Computed values

* La2AuGa7 in P-4m2: r2SCAN+D4 density of states within about 0.4 eV of the Fermi level 0.269 states/eV per atom
* rhombohedral Sb: HSE12s density of states within about 0.4 eV of the Fermi level 0.133 states/eV per atom
* B2 AlIr, Sc_Ir, with 12.5% scandium: AM05 density of states within about 0.4 eV of the Fermi level 0.449 states/eV per atom
* Ge3IrSr in I4mm, v_Ir^0, simulation box of 25 atoms: r2SCAN+SOC density of states within about 0.4 eV of the Fermi level 0.359 states/eV per atom
* GeNbNi in Pnma: r2SCAN density of states within about 0.4 eV of the Fermi level 0.591 states/eV per atom
* AuCa2CuP2 in P-6m2: rev-vdW-DF2 (remark: doubtful: the average over energy may be far from the value at the Fermi level itself, and can even change the other way) density of states within about 0.4 eV of the Fermi level 0.258 states/eV per atom
* Ga3Sr3Zn8 in C2/m: r2SCAN density of states within about 0.4 eV of the Fermi level 0.379 states/eV per atom
* CGe2Si5 in P3m1: PBEsol density of states within about 0.4 eV of the Fermi level 0.100 states/eV per atom
* CaLa3Te4 in P63/mmc, Se_Te (next to 3 Ca and 3 La), with 12.5% selenium: PBEsol density of states within about 0.4 eV of the Fermi level 0.576 states/eV per atom
* Al2CuGaIr2Ti3 in Amm2, Ga_Al^0, simulation box of 27 atoms: HSE06 density of states within about 0.4 eV of the Fermi level 0.345 states/eV per atom
* TaFeB4 in P6/mmm, neutral B vacancy, 24-atom cell: PBEsol density of states within about 0.4 eV of the Fermi level 0.451 states/eV per atom
* AgPdSc2 in P4/mmm, v_Ag^0, simulation box of 32 atoms: HSE06 density of states within about 0.4 eV of the Fermi level 0.594 states/eV per atom
* N2Ru in Pnnm, In_Ru, 1-in-8 replacement: HSE06 density of states within about 0.4 eV of the Fermi level 0.136 states/eV per atom
* S5Se3TaW3 in P1, Sb_Se (site 3 of 3), 1-in-6 replacement: GFN1-xTB (tight binding) density of states within about 0.4 eV of the Fermi level 0.389 states/eV per atom
* RuSn2 in I4/mcm, Mg substituting for Sn, 1 in 16: r2SCAN+SOC density of states within about 0.4 eV of the Fermi level 0.652 states/eV per atom
* MgYPd5P2 in P4/mmm: MS-B86bl density of states within about 0.4 eV of the Fermi level 0.269 states/eV per atom
* Ca2Cr3O8 in C2/m, v_O^0 (site 2 of 3), simulation box of 26 atoms: PBEsol density of states within about 0.4 eV of the Fermi level 0.443 states/eV per atom, spin polarisation near the Fermi level 99.77 %, net spin moment of the cell 14 μB, largest spin moment on one atom 2.050 μB
* AgAuCu2 in Pmmm, v_Cu^0, simulation box of 32 atoms: r2SCAN+SOC density of states within about 0.4 eV of the Fermi level 0.267 states/eV per atom
* C7Nb2Ta5 in R-3m, B_C (site 2 of 4), with 4.76% boron: r2SCAN+SOC density of states within about 0.4 eV of the Fermi level 0.313 states/eV per atom
* MgN4Sc2Ta in P2/m, W_Ta, 1-in-4 replacement: PBEsol density of states within about 0.4 eV of the Fermi level 0.174 states/eV per atom
* Ag3Cu2 in I4/mmm: SOGGA (remark: doubtful) density of states within about 0.4 eV of the Fermi level 0.257 states/eV per atom
* PtScZn in Cmcm, Sc_Zn^0, simulation box of 36 atoms: PBEsol density of states within about 0.4 eV of the Fermi level 0.506 states/eV per atom
* Fe2Hf3In in P4/mmm: MS-B86bl density of states within about 0.4 eV of the Fermi level 0.505 states/eV per atom
* MoP in P3m1, Mg substituting for Mo, 1 in 18: HSE12 density of states within about 0.4 eV of the Fermi level 0.281 states/eV per atom
* AgBiCu4 in F-43m, Pd_Cu, 1-in-16 replacement: PBEsol density of states within about 0.4 eV of the Fermi level 0.302 states/eV per atom
* Ba2IrAl in R3m: PBEsol density of states within about 0.4 eV of the Fermi level 0.924 states/eV per atom
* PtAuAg2 in Pmm2, Cu substituting for Ag (next to 6 Ag, 4 Au and 2 Pt), 1 in 16: PBEsol density of states within about 0.4 eV of the Fermi level 0.385 states/eV per atom
* BiLa2Te in R-3m, Br_Te, 1-in-7 replacement: HSE06 density of states within about 0.4 eV of the Fermi level 0.393 states/eV per atom
* Ga2LaSc in P4/mmm, Li_Ga, with 5% lithium: r2SCAN density of states within about 0.4 eV of the Fermi level 0.591 states/eV per atom
* HfWN2 in P-6, Mo substituting for W (3-fold site), 16.7% Mo: LAK density of states within about 0.4 eV of the Fermi level 0.142 states/eV per atom
* S3Sc6Se2 in C2/m, P_S (site 2 of 2), 1-in-9 replacement: r2SCAN+SOC density of states within about 0.4 eV of the Fermi level 0.500 states/eV per atom
* Hf5Sn4 in P63/mcm, v_Hf^0 (7-fold site), simulation box of 36 atoms: PBEsol density of states within about 0.4 eV of the Fermi level 0.609 states/eV per atom